| Formula | Case | Method | Remark | Ferroelectric switching energy barrier [meV per formula unit] | E_reversed − E_initial (dopants fixed in place) [meV per formula unit] | Spontaneous polarisation along c, taken as half the switched charge [μC/cm²] |
|---|---|---|---|---|---|---|
| Pca2₁ HfO2 with Zr on 75% of cation sites, the dopants filling neighbouring cation planes one after another along b | stress-free, Zr24Hf8O64 cell, uniform polarization reversal with oxygen crossing the cation planes, through Pbcm | LDA | not checked against measurements | 139.7 | -0.1 | 66.4 |